Computed values

gas-phase dissociation PtMe → Pt + CH3 by ωB97M-V//ωB97X-D3(BJ) (remark: not checked against measurements; a ground state's spin is unsure) → bond dissociation energy at 0 K 2.94 eV
gas-phase dissociation CF3OCF=CF2 → CF2CFO + CF3, parent molecule: perfluoro(methyl vinyl ether) by r²SCAN-D4//ωB97X-D3(BJ) (remark: not checked against measurements) → bond dissociation energy at 0 K 1.95 eV
the gas-phase dissociation PH(OMe) → PH + OCH3 by B2GP-PLYP-D3(BJ)//ωB97X-D3(BJ) (remark: not checked against measurements) → bond dissociation energy at 0 K 3.32 eV
gas-phase dissociation Si(OMe)2(OiPr) → Si(OMe)2 + OiPr by r²SCAN-D4//ωB97X-D3(BJ) (remark: not checked against measurements) → bond dissociation energy at 0 K 2.98 eV
the gas-phase dissociation ZrClBr → ZrCl + Br by PBE0-D3(BJ)//ωB97X-D3(BJ) (remark: not checked against measurements; a ground state's spin is unsure) → bond dissociation energy at 0 K 4.62 eV
cleavage of the COCl₂–Cl bond in gas-phase CCl₃O, parent molecule: trichloromethoxy radical by PBE0-D3(BJ)//ωB97X-D3(BJ) (remark: not checked against measurements) → bond dissociation energy at 0 K -0.51 eV
the gas-phase dissociation PtBr(CO)2 → Pt(CO)2 + Br by CCSD(T)//ωB97X-D3(BJ) (remark: not checked against measurements) → bond dissociation energy at 0 K 1.51 eV
cleavage of the IrBr₂–Br bond in gas-phase IrBr₃ by ωB97M-V//ωB97X-D3(BJ) (remark: not checked against measurements) → bond dissociation energy at 0 K 1.82 eV
the gas-phase dissociation TiH2Cl2 → TiH2Cl + Cl by PBE0-D3(BJ)//ωB97X-D3(BJ) (remark: not checked against measurements) → bond dissociation energy at 0 K 4.31 eV
cleavage of the PO₂–Br bond in gas-phase PO₂Br by PBE0-D3(BJ)//ωB97X-D3(BJ) (remark: not checked against measurements) → bond dissociation energy at 0 K 2.86 eV
gas-phase dissociation Mo(NtBu)H2 → Mo(NtBu)H + H by ωB97M-V//ωB97X-D3(BJ) (remark: not checked against measurements) → bond dissociation energy at 0 K 2.84 eV
cleavage of the ReO₂Cl–O bond in gas-phase ReO₃Cl by CCSD(T)//ωB97X-D3(BJ) (remark: not checked against measurements; some of this molecule's thresholds have a large triples correction) → bond dissociation energy at 0 K 5.90 eV
unimolecular gas-phase decomposition of B(NCO)₃ to B(NCO)₂ + NCO by B2GP-PLYP-D3(BJ)//ωB97X-D3(BJ) (remark: not checked against measurements) → bond dissociation energy at 0 K 5.72 eV
gas-phase dissociation AlH2(OEt) → AlH(OEt) + H by PBE0-D3(BJ)//ωB97X-D3(BJ) (remark: not checked against measurements) → bond dissociation energy at 0 K 3.37 eV
the gas-phase dissociation GeClBr → GeCl + Br by B2GP-PLYP-D3(BJ)//ωB97X-D3(BJ) (remark: not checked against measurements) → bond dissociation energy at 0 K 3.47 eV
gas-phase dissociation TiCpMe2 → TiCpMe + CH3 by CCSD(T)//ωB97X-D3(BJ) (remark: not checked against measurements) → bond dissociation energy at 0 K 2.59 eV